* La₅Zn₃ in P6₃/mcm, #193: LDA calculated Eg 0.00 eV
* Y₃Ni₂Ag₃ in P6̄2m, #189: r2SCAN calculated Eg 0.00 eV
* TiSb₄ in Ibam, #72: PBEsol calculated Eg 0.00 eV
* Mg2AgO6I in R3, R3 order with 88% unlike pairs: HSE06 calculated Eg 1.86 eV
* SiGe₅O₁₂ in Cm, #8: MS2 calculated Eg 3.90 eV
* Zr₃Cu in Pm3̄m, #221: optB88-vdW calculated Eg 0.00 eV
* CsPbBr3 in Cmcm: PBEsol calculated Eg 2.63 eV
* GeH₃BrClF in Pnma, #62: HSE06+D3(BJ) calculated Eg 3.94 eV
* Nb₃VCo₂Si₄ in C2, #5: PBEsol calculated Eg 0.00 eV
* Sr₂TaO₄ in I4/mmm, #139, +1.5% uniaxial strain along [100]: MS2 calculated Eg 0.00 eV
* Cu₇Sn₃ in C2/m, #12, -1.5% uniaxial strain along [001]: HSE06 calculated Eg 0.00 eV
* Ba₂TiSnO₆ in P4/mmm, #123: HSE06 calculated Eg 3.30 eV